At the r²SCAN level, sodium substituting for aluminum in zincblende AlAs shows a minimum Na–As interatomic distance in charge state +1 of 2.83 Å, a Δr(Na) from the lattice site, q = +1 of 0.91 Å, a minimum Na–As interatomic distance in charge state -1 of 2.64 Å and a Δr(Na) from the lattice site, q = -1 of 0.31 Å.
According to DD-RSH-CAM, a sodium interstitial defect in CuAu-ordered GaAlAs2 (ordered alloy) (remark: this charge state isn't settled) has a minimum Na–As interatomic distance in charge state -1 of 2.64 Å.